{"compound": "excess oxygen atom in a-WN", "system": "energetically most favourable site in one cell, with tungsten neighbours 2.08, 2.10, 2.12 and 2.18 Å away, ZPVE omitted", "method": "r2SCAN", "remark": "not checked against measurements; a learned potential made the glass", "E_sol (most stable site, per atom, vs. triplet O2 gas) [eV]": -2.90}